Within harmonic transition-state theory on optB88-vdW//rev-vdW-DF2, the reaction CC(CF3)O* → CF3CO* + C* on Ir(211) (remark: the same calculation in rev-vdW-DF2 missed its lab check on barriers) is found to have a log10 k_fwd (s⁻¹) at 200 °C of 3.2, a log10 k_fwd (s⁻¹) at 300 °C of 5.0, a log10 k_fwd (s⁻¹) at 400 °C of 6.2 and a common logarithm of the rate constant of the back reaction in s⁻¹ per site, at 300 °C and unit coverages of 1.9.
the reaction Ni(dmap)2* + H* → Ni(dmap)* + Hdmap* on Ni-terminated δ-Ni2Si(100) (axes b < a < c) (Hdmap: 1-dimethylamino-2-propanol, dmap: 1-dimethylamino-2-propoxide) was studied in harmonic transition-state theory on r²SCAN+rVV10//rev-vdW-DF2 (remark: the same calculation in rev-vdW-DF2 missed its lab check on barriers; may include the slab's own magnetism; a lower path, on which other bonds change too, may exist; only an estimate, as no saddle converged), where its log10 k_fwd (s⁻¹ per site, unit coverages) at 200 °C equals 4.7, its log10 k_fwd (s⁻¹ per site, unit coverages) at 300 °C equals 6.3, its log10 k_fwd (s⁻¹ per site, unit coverages) at 400 °C equals 7.4 and its common logarithm of the rate constant of the back reaction in s⁻¹ per site, at 300 °C and unit coverages equals -3.6.
the reaction cyclo[CH2CH2CH2CHCH]* → cyclo[CH2CH2CHCHCH]* + H* on Si-terminated TiSi(210) (axes b < c < a) was studied in harmonic transition-state theory on rev-vdW-DF2 (remark: this method missed its lab check on barriers), where its log10 k_fwd (s⁻¹) at 200 °C equals 6.1, its log10 k_fwd (s⁻¹) at 300 °C equals 7.1, its log10 k_fwd (s⁻¹) at 400 °C equals 7.9, its common logarithm of the rate constant of the back reaction in s⁻¹ per site, at 300 °C and unit coverages equals 10.4 and its log10 of the reaction probability per incident gas molecule at 300 °C equals -2.7.
the elementary step cyclo[C(CH2CH3)(SiH)CHCHCHCH]* → C5H4Et* + SiH* on the silicon-terminated CoSi2(111) surface was studied in harmonic transition-state theory on rev-vdW-DF2 (remark: this method missed its lab check on barriers; the barrier may be too low, as DFT didn't follow the whole path), where its log10 k_fwd (s⁻¹) at 200 °C equals 5.4, its log10 k_fwd (s⁻¹) at 300 °C equals 6.6, its log10 k_fwd (s⁻¹) at 400 °C equals 7.4 and its common logarithm of the rate constant of the back reaction in s⁻¹ per site, at 300 °C and unit coverages equals 5.2.